First-principles data

SrCuTiO₄ (space group I4mm) was studied in PBE, where its ΔE_f equals -2.04 eV/atom.
Within PET-MAD-S 1.6 (machine-learned potential), InBAl2P4 (space group P3m1) is found to have a ΔE_f of -0.31 eV/atom.
Within PBEsol, TiSi5C6 (space group P3m1) is found to have a ΔE_f of -0.20 eV/atom.
Within r2SCAN+rVV10, nickeline (nickel arsenide) is found to have a ΔE_f of -0.31 eV/atom. Experiment gives it a formation enthalpy of -73.291 kJ/mol (single crystal, 298.15 K).
SnZr₂CGe₂ (space group I4̄m2) was studied in PBE (remark: doubtful: it includes the strain energy of another functional's geometry), where its ΔE_f equals 0.01 eV/atom.
Within PET-OMat-S+D3(BJ) (machine-learned potential), orthorhombic magnesium germanium nitride is found to have a ΔE_f of -0.75 eV/atom.
Within rev-vdW-DF2, CdSiAsBr (space group P3m1) is found to have a ΔE_f of 0.09 eV/atom.
Within PBEsol, Pb₂SnTiO₆ (space group P4/mmm) is found to have a ΔE_f of -1.92 eV/atom.